Calculated properties

compound & case & theory & remark & C 1s core-electron binding energy (CEBE) from the adsorbate-free substrate's vacuum level on a scale anchored to one measured line [eV] \\
\hline
(101) surface of α-cristobalite SiO2 with a single-silanol density of 4.9 nm⁻² & C atom (in a molecule with no bond to the surface; bonded to 2 H and 2 C; C-C 1.52 Å) of intact adsorbed butanal, θ = 0.61 nm⁻² & HSE06 ΔSCF on r2SCAN+rVV10 geometries & its lab check passed, but had no case like this; at best metastable, as a reacted form is lower & 290.79 \\